{"compound": "NbS2", "system": "P substituting for S in a sheet, 1 in 24", "method": "r²SCAN+SOC", "remark": "doubtful: it includes the strain energy of another functional's geometry", "substitution energy [eV]": 1.26}
{"compound": "Sc4AsS3(100) surface", "space_group": "I4/mmm", "system": "10.4 Å thick film", "method": "DFT (PBEsol)", "work function [eV]": 3.15}
{"compound": "TiSnS4(110) surface", "space_group": "Imma", "system": "10.0 Å thick film", "method": "DFT (r2SCAN)", "surface energy [J/m²]": 0.34}
{"compound": "CsRbAgSb", "space_group": "P21/m", "system": "neutral point defect V_Cs, 32 atoms/cell", "method": "DFT (r2SCAN)", "net spin moment of the cell [μB]": 1, "largest spin moment on one atom [μB]": 0.079}
{"compound": "Pb3CdSnTe5(010) surface", "space_group": "Cm", "system": "4.5 Å thick film", "method": "hybrid DFT (HSE06)", "ionization energy [eV]": 5.32}
{"compound": "Nb2Au", "system": "film, in (100) orientation,, thickness ~8 Å, Zr replacing the outermost Nb atoms", "method": "DFT (PBEsol)", "work function [eV]": 3.62}
{"compound": "lead sesquioxide (Pb2O3)", "space_group": "Pnma", "system": "(001) face, 11.7 Å thick film", "method": "DFT (r2SCAN)", "remark": "doubtful: the cells may differ in a second way, such as a distortion that only some of them made, so their differences needn't come from the stated change", "ionization energy [eV]": 5.18}
{"compound": "MgAuZn2(100) surface", "space_group": "I-4m2", "system": "10.1 Å thick film", "method": "AM05", "density of states within about 0.2 eV of the Fermi level [states/eV per atom]": 0.289}